Within r2SCAN, KNbSe₂ (P6₃/mmc, No. 194) (temperature: 600, doping: 19) is found to have a Fermi surface complexity factor at an electron concentration of 10¹⁹ cm⁻³ and 600 K of 6.0, a thermoelectric power factor (PF) anisotropy ratio, best/worst axis, with electron doping optimized for the best axis (T = 600 K) of 1.2, a Fermi surface complexity factor at a hole concentration of 10¹⁹ cm⁻³ and 600 K of 1.3 and a peak σS² along the most favourable axis relative to σS² along the least favourable axis at equal p-type doping (600 K) of 62.2.